Simulation summary

Within DFT (r2SCAN), Ti4MnRh3(110) [No. 123] (8.4 Å thin film) is found to have a surface energy γ of 2.21 J m-2. Within GFN1-xTB (tight binding), a neutral missing Si atom (site 2 of 6) in SnSi6C2Ge5 [No. 1] (28-atom supercell) is found to have a density of states within about 0.4 eV of the Fermi energy of 0.288 states/eV per atom. SrHOI [No. 12] was studied in DFT (LDA) (remark: doubtful: it includes the strain energy of another functional's geometry), where its formation energy per atom equals -2.16 eV atom⁻¹. Within hybrid DFT (HSE06), CsIn3 [No. 22] is found to have a calculated widest DOS gap near the Fermi level EF of 0.214 eV and a calculated occupied-unoccupied gap of 0.214 eV.